Simulation summary

compound  symmetry  system  method  remark  result
Y6Al2N  Fm-3m  -  optB88-vdW  -  ΔH$_f$ -0.65 eV atom⁻¹
trigonal MnZn$_2$I$_6$  P$\bar{3}$1m  -  r2SCAN+rVV10  -  net magnetization 0.56 μ_B/atom
AgCuCo2O4  P-6m2  -  DFT-HSE06  -  ΔH$_f$ -1.03 eV atom⁻¹
trigonal Ba$_3$OSe$_2$  P$\bar{3}$m1  -  DFT-PBEsol  -  lowest zone-centre optic mode frequency (negative when imaginary) 49.36 cm⁻¹
CaGeP2  I-42d  -  SevenNet-0+D3(BJ) (machine-learned potential)  doubtful: it relaxed to a cell whose proportions differ from the given one's by over 8%  ΔH$_f$ -0.56 eV atom⁻¹
cubic AlPt  Pm$\bar{3}$m  same cell size and shape as PtCu  r2SCAN+SOC  -  mean density of states in a window of roughly ±0.2 eV centred on E$_F$ 0.309 states/eV per atom
NiC2N2SeS  Cm  +3% uniaxial strain along [010], other dimensions held  rVV10  -  calculated E$_g$ 0.43 eV
orthorhombic CaK$_2$H$_3$F  Immm  (001)-plane biaxial strain: +1%, cell clamped out of plane  PET-MAD-S 1.6 (machine-learned potential)  without LO-TO splitting  ω$_{max}$(Γ) 1256 cm⁻¹